First-principles data

Task: estimate the r²SCAN result for Ru$_{5}$CuNi$_{4}$Co$_{4}$ (space group Pm) (remark: doubtful).
Answer: Co$_{2}$Ni$_{2}$Cu$_{3}$–Co$_{2}$Ni$_{2}$Ru$_{3}$ mixing energy (R3m endmembers as reference) 36.12 meV atom⁻¹